First-principles data

With HSE06 on r2SCAN geometries, we obtain for a Ga atom (bonded to 5 O at 1.87 to 2.08 Å) in amorphous In-Ga oxide (In:Ga = 1:5) (defect-free, quenched sample 5) (remark: such values missed their lab check; a learned potential made the glass; the sign means little, as η is near 1) a NQCC C_Q for Ga-71 of 5.3 MHz. With LAK on r2SCAN geometries, we obtain for a Ga atom (neighbours O at 1.82, 1.82, 1.84 and 1.93 Å; nearest metal Ga at 3.27 Å; 2.44 Å from the defect) at interstitial H (charge +1; as a hydroxyl; nearest metals Ga at 2.4 Å, Ga at 2.7 Å, Ga at 2.7 Å, Ga at 3.4 Å and In at 3.5 Å) in non-crystalline In–Ga–Zn oxide with [In]:[Ga]:[Zn] = 2:3:1 (remark: such values missed their lab check; a learned potential made the glass) a NQCC C_Q for Ga-71 of 16.6 MHz and an electric field gradient asymmetry parameter of 0.44. With LAK on r2SCAN geometries, we obtain for a Ga atom (neighbours O at 1.83, 1.84 and 1.86 Å; H at 1.61 Å; nearest metal Ga at 3.06 Å; 1.61 Å from the defect) at an O vacancy holding two H (charge +2; as one H on metal and a hydroxyl; the missing O was bonded to 2 In and 2 Ga; nearest metals Ga at 1.8 Å, Ga at 1.9 Å, In at 2.7 Å, In at 3.2 Å and Ga at 3.5 Å) in indium gallium oxide (amorphous, 2 In per 1 Ga) (remark: such values missed their lab check; a learned potential made the glass; includes a lasting rearrangement of the glass) a NQCC C_Q for Ga-71 of 13.1 MHz and an electric field gradient asymmetry parameter of 0.52. Calculations on a Ga atom (bonded to 4 O; 3.33 Å from the defect) at interstitial H (charge -1; as a hydroxyl; nearest metals Ga at 2.4 Å, Ga at 2.5 Å, In at 2.5 Å, Ga at 3.3 Å and Ga at 3.5 Å) in non-crystalline In–Ga–Zn oxide with [In]:[Ga]:[Zn] = 1:4:1 with r2SCAN meta-GGA (remark: such values missed their lab check; a learned potential made the glass; the structure isn't a minimum in HSE06; metals trap two of the electrons, and in HSE06 such forms are almost never as stable as charge +1; includes a lasting rearrangement of the glass) yield a NQCC C_Q for Ga-71 of 19.4 MHz and an electric field gradient asymmetry parameter of 0.88. Calculations on a Ga atom (bonded to 5 O; 2.70 Å from the defect) at interstitial H (charge +1; as a hydroxyl; nearest metals Ga at 2.2 Å, Ga at 2.4 Å, Ga at 2.7 Å, Ga at 2.7 Å and Ga at 2.8 Å) in indium gallium oxide (amorphous, 1 In per 2 Ga) with r2SCAN meta-GGA (remark: such values missed their lab check; a learned potential made the glass; includes a lasting rearrangement of the glass) yield a NQCC C_Q for Ga-71 of 28.7 MHz and an electric field gradient asymmetry parameter of 0.84. With r2SCAN meta-GGA, we obtain for a Ga atom (with a share of the trapped electrons; neighbours O at 1.95, 1.97 and 1.98 Å; nearest metal Ga at 2.47 Å; 2.58 Å from the defect) at interstitial H (charge -1; as a hydroxyl; nearest metals Ga at 2.4 Å, Ga at 2.4 Å, Ga at 2.6 Å, Ga at 2.6 Å and Ga at 2.6 Å) in Ga2O3 with an amorphous structure (remark: such values missed their lab check; a learned potential made the glass; metals trap two of the electrons; includes a lasting rearrangement of the glass) a NQCC C_Q for Ga-71 of -23.5 MHz and an electric field gradient asymmetry parameter of 0.44. With HSE06 on r2SCAN geometries, we obtain for a Ga atom (bonded to 4 O and 1 H; to 4 O without the defect; 1.76 Å from the defect) at an O vacancy with one H 4.0 Å away (charge +1; as H on metal; the missing O was bonded to 3 Ga; the metals nearest to the vacant site are Ga at 1.7 Å, Ga at 2.1 Å, Ga at 2.4 Å, Ga at 3.0 Å and Ga at 3.4 Å) in gallium zinc oxide (amorphous, 5 Ga per 1 Zn) (remark: such values missed their lab check; a learned potential made the glass; includes a lasting rearrangement of the glass) a NQCC C_Q for Ga-71 of 22.4 MHz. Calculations on a Ga atom (bonded to 4 O; 3.78 Å from the defect) at an O vacancy holding one H (charge +1; as H on metal; the missing O was bonded to 1 In and 2 Zn; nearest metals Zn at 1.7 Å, Zn at 1.7 Å, Zn at 2.8 Å, In at 3.0 Å and In at 3.3 Å) in amorphous In-Ga-Zn oxide (In:Ga:Zn = 1:1:4) with LAK on r2SCAN geometries (remark: such values missed their lab check; a learned potential made the glass; includes a lasting rearrangement of the glass) yield a NQCC C_Q for Ga-71 of 16.8 MHz. Calculations on a Ga atom (bonded to 4 O; 3.07 Å from the defect) at an O vacancy with one H 2.3 Å away (charge +1; as H on metal; the missing O was bonded to 1 In, 1 Ga and 2 Zn; the metals nearest to the vacant site are Ga at 2.0 Å, Zn at 2.2 Å, Zn at 2.4 Å, In at 3.0 Å and Ga at 3.1 Å) in InGaZnO4 with an amorphous structure with r2SCAN meta-GGA (remark: such values missed their lab check; a learned potential made the glass) yield a NQCC C_Q for Ga-71 of -14.5 MHz and an electric field gradient asymmetry parameter of 0.38. With r2SCAN meta-GGA, we obtain for a Ga atom (with a share of the trapped electrons; neighbours O at 1.85, 1.92 and 2.05 Å; nearest metal Zn at 2.43 Å; 1.71 Å from the defect) at an O vacancy (charge 0; the missing O was bonded to 2 Ga and 1 Zn; nearest metals Ga at 1.7 Å, Zn at 1.7 Å, Ga at 2.4 Å, Ga at 3.2 Å and Ga at 3.5 Å) in gallium zinc oxide (amorphous, 2 Ga per 1 Zn) (remark: such values missed their lab check; a learned potential made the glass) a NQCC C_Q for Ga-71 of 29.8 MHz and an electric field gradient asymmetry parameter of 0.72. Calculations on a Ga atom (bonded to 4 O at 1.85 to 1.87 Å) in indium gallium oxide (amorphous, 1 In per 1 Ga) (pristine structure from quench run 5) with HSE06 on r2SCAN geometries (remark: such values missed their lab check; a learned potential made the glass; the sign means little, as η is near 1) yield a NQCC C_Q for Ga-71 of -10.9 MHz. With HSE06 on r2SCAN geometries, we obtain for a Ga atom (bonded to 5 O; 2.62 Å from the defect) at an O vacancy (charge +2; the missing O was bonded to 2 In, 1 Ga and 1 Zn; nearest metals In at 2.4 Å, In at 2.5 Å, Ga at 2.6 Å, Zn at 2.9 Å and Zn at 3.0 Å) in non-crystalline In–Ga–Zn oxide with [In]:[Ga]:[Zn] = 3:2:1 (remark: such values missed their lab check; a learned potential made the glass) a NQCC C_Q for Ga-71 of -15.0 MHz.